Computed values

At the ωB97X-D3(BJ) level, the gas-phase conversion of Hf(CH3O)(OH)3 to Hf(OH)4 via protonolysis by H2O with release of CH3OH shows a Hf-O distance (new bond, first product) of 1.93 Å, a Hf–O Mayer bond order in the first product (new bond) of 0.99, a Hf Hirshfeld charge (first product) of 0.88 e, a new H–O bond length in the second product of 0.96 Å and a Mayer bond index for the H-O bond formed in the second product of 0.98.
According to B3LYP-D4/C-PCM, the second intermediate of Hf–O bond scission in Hf(OH)F2–OHf(OH)3 (HfO2 cluster model) by aqueous H2O2 with an unbroken O–O bond (3 further explicit waters, etchant at 1 mol/L, a path on which the metal first binds the new group; at this point: with the bond whole and a new group other than water on the metal) has a Hf–O distance to the leaving group of 2.177 Å.
According to ωB97X-D3(BJ), the vapor-phase conversion of HfH2(CH3O)2 and BH3 into HfH3(CH3O) and BH2OCH3 by exchange of ligands has a length of the reacting Hf–O bond in the first reactant of 1.91 Å, a Mayer bond index for the Hf-O bond that reacts in the first reactant of 1.07, a q(Hf) (Hirshfeld, reactant 1) of 0.74 e, a B–H bond length (reacting bond, second reactant) of 1.20 Å, a Mayer bond order in reactant 2 of the B–H bond involved in the reaction of 0.98 and a Hirshfeld charge of the boron atom in the second reactant of 0.18 e.
According to ωB97X-D3(BJ), the transition state of the gas-phase protolysis Hf(CH3O)4 + PH3 → Hf(CH3O)3(PH2) + CH3OH (singlet path) has a breaking Hf–O bond length of 2.13 Å, a Mayer bond order (MBO) of the Hf–O bond being broken of 0.56, a breaking H–P bond length of 1.74 Å, a Mayer bond order (MBO) of the H–P bond being broken of 0.50, an incipient Hf–P bond distance of 2.97 Å and a Mayer bond order of the forming Hf-P bond of 0.41.
According to ωB97X-D3(BJ), the gas-phase protolysis HfI4 + CH3C(O)OH → Hf(CH3C(O)O)I3 + HI has a Hf-O distance (new bond, first product) of 2.14 Å, a Hf–O Mayer bond order in the first product (new bond) of 1.20, a Hf Hirshfeld charge (first product) of 0.51 e, a new H–I bond length in the second product of 1.61 Å and a Mayer bond index for the H-I bond formed in the second product of 0.99.